Simulation summary

When S at the Σ3 (112)[1-10] symmetric tilt grain boundary in fcc Rh (one solute atom per 0.71 nm²) is calculated with GGA-PBEsol (remark: the same calculation in r2SCAN missed its lab check), the lowest segregation energy, referenced to a substitutional site in bulk Rh (negative values favour segregation) is -1.33 eV.